| Formula | System | Method | Remark | Result |
|---|---|---|---|---|
| (101)-oriented α-cristobalite SiO2 with a single-silanol surface concentration of 4.9 × 10¹⁴ cm⁻² | Zr atom (in C7H13N2Zr; bonded to 2 N and 5 C, and to O of the surface) of the adsorbed product of the step O-Zr(C5H5)(NMe2)2* + NH3 → O-Zr(C5H5)(NH2)(NMe2)* + HNMe2 (earlier: ZrCp(NMe2)3 binds at O-H and loses NMe2 as HNMe2), adsorbate coverage of 0.61 per nm² | r2SCAN+rVV10 | the product may have lower forms | minimum bond distance r_min(Zr–N) 2.03 angstrom; Zr-N bond length (max) 2.12 angstrom; minimum bond distance r_min(Zr–C) 2.50 angstrom; Zr-C bond length (max) 2.56 angstrom; distance from adsorbate Zr to the bonded surface O atom 1.99 angstrom; vertical position with respect to the top non-H surface atom prior to adsorption 1.7 angstrom |
| pristine surface of amorphous InGaZnO4 | Zr atom (in C9H17N2Zr; bonded to 2 N and 5 C, and to O of the surface) of reacted ZrCp(NMe2)3 (split into C9H17N2Zr (on O and Zn) and C2H6N (on Ga)), adsorbate coverage of 0.86 per nm² | r2SCAN+rVV10 | one small patch, and a learned potential made the glass; other products may be lower | minimum bond distance r_min(Zr–N) 2.17 angstrom; Zr-N bond length (max) 2.18 angstrom; minimum bond distance r_min(Zr–C) 2.52 angstrom; Zr-C bond length (max) 2.58 angstrom; distance from adsorbate Zr to the bonded surface O atom 1.89 angstrom; vertical position with respect to the top non-H surface atom prior to adsorption 1.3 angstrom |
| bare monoclinic ZrO2(-111) | Zr atom (in C6H18N3Zr; bonded to 3 N, and to 3 O of the surface) of reacted Zr(NMe2)4 (split into C6H18N3Zr (on O and Zr) and C2H6N (on Zr)), coverage 0.75 per nm² | r2SCAN+rVV10 | other products may be lower | minimum bond distance r_min(Zr–N) 2.06 angstrom; Zr-N bond length (max) 2.24 angstrom; closest Zr–O contact distance to the surface 2.01 angstrom; max. Zr-O bond length (adsorbate-substrate) 2.38 angstrom; vertical position with respect to the top non-H surface atom prior to adsorption 1.1 angstrom |